crystal; symmetry; case; functional; result
PtTa2Se6; -; Mo substituting for Ta in a sheet, 1 in 6; r²SCAN; density of states within about 0.4 eV of the Fermi energy 0.196 states/eV per atom
Ni2TiSi6; C2/m; -; TPSS; theoretical Eg 0.00 eV
Zn2Cd4S5Te; P1; -; HSE06; "theoretical max. energy gap near EF 1.238 eV; theoretical energy separation between the highest filled and lowest empty states 1.238 eV"
Cd2MgS3; P-3m1; (10-10) facet, 13.1 Å film; HSE06; theoretical Eg 2.03 eV